Calculated properties

According to HISS, hafnium-site ruthenium in monoclinic hafnium(IV) oxide (P2_1/c, No. 14) (overall spin moment 0 μB when the defect charge is -2, 1 μB when it is -3) (remark: a lower electronic state was found; one charge is never the lowest (negative U); the carrier changes its orbital on the way; one vibration describes it poorly; from an extrapolated curve; such barriers missed their lab check, and real ones can be far lower) has a ΔE_b for e⁻ capture (Marcus), initial charge state -2 of 0.42 eV.